crystal & method & remark & surface reaction energy ΔE, each adsorbate in its own cell [eV] \\
\hline
H-transfer step from adsorbed CH3CH2CHC to the Ru(10-15) surface, CH3CH2CHC* → CH3CHCHC* + H* & optB88-vdW//rev-vdW-DF2 & not checked against measurements & -0.56 \\
H-transfer step from adsorbed CCHCHCHC to the Mo(110) surface, CCHCHCHC* → CCHCHCC* + H* & r2SCAN+rVV10//rev-vdW-DF2 & not checked against measurements & -0.49 \\